Crystal & Space group & System & Functional & Remark & E_f [eV] \\
\hline
A15 Ti3Hg & Pm-3n & neutral Hg vacancy, 32-atom cell, Ti-rich & RPBE & doubtful: it includes the strain energy of another functional's geometry & 2.86 \\
In2AlPAs2 & Cm & neutral As-on-In antisite, 30-atom cell, from the pure elements & optB86b-vdW & doubtful: it includes the strain energy of another functional's geometry & 1.50 \\
rhombohedral germanium(II) telluride & - & neutral Te antisite on the Ge site, 32-atom simulation cell, Te-rich chemical potentials & PBEsol & - & 0.46 \\
Mg2ZnO3 & P2/m, monoclinic & neutral vacancy on the Mg sublattice (site 1 of 3), 24 atoms per supercell, pure elements as reference & SevenNet-l3i5 (machine-learned potential) & - & 7.23 \\
Li2In2SeS3 & C2 & neutral Se vacancy, 48-atom cell, from the pure elements & rev-vdW-DF2 & doubtful: it includes the strain energy of another functional's geometry & 1.88 \\
Mg3In2SiO8 & P1, triclinic & neutral vacancy on the In sublattice (site 1 of 2), 28 atoms per supercell, pure elements as reference & PBEsol & doubtful: it relaxed to a cell whose proportions differ from the given one's by over 8% & 9.01 \\
CdHgPI & Pmm2, orthorhombic & neutral P antisite on the I site, 32 atoms per supercell, pure elements as reference & LDA & doubtful: it includes the strain energy of another functional's geometry & 3.30 \\
W2S3Se & P3m1 & neutral S vacancy (site 2 of 3), 24-atom cell, from the pure elements & MACE-MPA-0 (machine-learned potential) & doubtful: it includes the strain energy of another functional's geometry & 2.94 \\